DFT results

We ran ωB97X-D3(BJ) on gaseous OsO2(HCOO)(OH) and found that its molecular dipole moment is 2.92 D. We ran ωB97M-V without VV10//ωB97X-D3(BJ) on gaseous Ag(C2H4) (name: (ethylene)silver) and found that its molecular dipole moment is 2.43 D. We ran scalar-relativistic r2SCAN on a single gas-phase pair of neutral Co and Br atoms (lowest-energy state found, μ > 0 for Br(δ+) polarity) and found that its μ(R = 2 Å) is -3.63 D. When gaseous Ru(PF3)5 is calculated with PBE0-D3(BJ), the permanent dipole moment is 0.01 D, the HOMO energy (E_HOMO) is -7.50 eV, the calculated frontier orbital energy gap is 6.11 eV, the E_ZPE is 143.1 kJ mol⁻¹ and the standard absolute entropy, 298 K is 707 J/(mol K). We ran scalar-relativistic r2SCAN on a single gas-phase pair of neutral H and Si atoms (lowest-energy state found, μ > 0 for Si(δ+) polarity) and found that its μ(R = 0.05 Å) is 0.00 D, its μ(R = 0.07 Å) is 0.02 D, its μ(R = 0.1 Å) is 0.03 D, its μ(R = 0.125 Å) is 0.02 D, its μ(R = 0.15 Å) is 0.00 D and its μ(R = 0.2 Å) is -0.01 D. We ran ωB97M-V without VV10//ωB97X-D3(BJ) on gaseous ZrCp2Cl2 (name: dichlorobis(cyclopentadienyl)zirconium) and found that its molecular dipole moment is 4.72 D. We ran scalar-relativistic r2SCAN on a single gas-phase pair of neutral C and Ti atoms (lowest-energy state found, μ > 0 for Ti(δ+) polarity) and found that its μ(R = 0.35 Å) is 1.79 D, its μ(R = 0.4 Å) is 1.01 D, its μ(R = 0.45 Å) is 0.40 D, its μ(R = 0.5 Å) is 0.20 D, its μ(R = 0.6 Å) is -3.15 D and its μ(R = 0.7 Å) is -3.08 D. We ran scalar-relativistic r2SCAN on a single gas-phase pair of neutral Fe and Ga atoms (lowest-energy state found, μ > 0 for Ga(δ+) polarity) and found that its μ(R = 0.6 Å) is -1.47 D, its μ(R = 0.7 Å) is -1.87 D, its μ(R = 0.8 Å) is -1.53 D, its μ(R = 0.9 Å) is -0.70 D, its μ(R = 1 Å) is -0.35 D and its μ(R = 1.1 Å) is -0.91 D.